DFT results

Compound & Case & Functional & Remark & BE(W 4f7/2) relative to E$_{vac}$ of the surface prior to adsorption (single-line experimental calibration) [eV] \\
\hline
α-quartz SiO$_2$(10-10) with 7.6 vicinal silanols per nm² & W atom (in F5W; bonded to 5 F, and to O of the surface) of the adsorbed product of the step O-H* + WF6 → O-WF5* + HF, coverage 0.76 per nm² & r²SCAN ΔSCF on r²SCAN+rVV10 geometries & its lab check passed, but had no case like this; its calibration, in a metal, may not carry over; the product may have lower forms; less sure, as electrons probably drifted into a level that the hole pulls down; functionals disagree widely; less sure for a transition metal in a compound & 43.95 \\